r2SCAN ΔSCF on r2SCAN+rVV10 geometries predicts that a surface Ti atom (bonded to 8 Si, and to Cl and Mo of the adsorbate; level with the adsorbate-free surface's top heavy atom; one of 2 alike) beside intact adsorbed MoCl5 on bare, unpassivated (001) surface of the C54 polymorph of TiSi<sub>2</sub> (coverage 0.64 per nm²) (remark: its lab check passed, but had no case like this; the thin slab distorts; the surface is metastable, as it has a lower form; its calibration, in a metal, may not carry over; at best metastable, as a reacted form is lower) has a core-level Ti 2p3/2 binding energy (from the Fermi level, calibrated to one measured line) of 454.03 eV.

HSE06 on r2SCAN+rVV10 geometries predicts that Gd:ZrO<sub>2</sub> in the antipolar Pbca phase, 12.5 cation% Gd, with compensating V_O on 3.12% of O sites (clamped to the polar phase's (111) plane at 0% biaxial strain, in its own lowest orientation, one quasi-random Zr28Gd4O62 cell) (remark: not checked against measurements; a more distorted form of the stress-free polar phase is lower) has an energy relative to the polar Pca21 film of -12.2 meV per formula unit.